Simulation summary

* M-phase (P21/c) HfO$_2$ (001) film with 6 layers of metal ions and vacuum on both sides, F substituted for O at 2 F per O, 2 O replaced per 26 Å² on each face: r²SCAN+rVV10 (remark: not checked against measurements) in-plane surface stress τ in the direction of the 5.09 Å cell vector (positive in tension) -0.78 N/m, surface stress f$_⊥$ (perpendicular to the 5.09 Å cell edge, positive for tension) -0.21 N/m, unsigned shear surface stress along the cell's 5.09 Å side 1.39 N/m